Calculated properties

Crystal & Symmetry & System & Theory & Lattice parameter a [Å] & b-axis lattice constant [Å] & c-axis length [Å] & Mass density [g/cm3] & Mean NN distance [Å] & Smallest first-neighbour distance of cadmium [Å] \\
\hline
Cs$_4$ZnCdSb$_2$H$_2$ & Pm & uniaxial strain ∥ [001]: +0.5% & HSE & 7.893 & 4.679 & 11.00 & 4.151 & 2.598 & 1.869 \\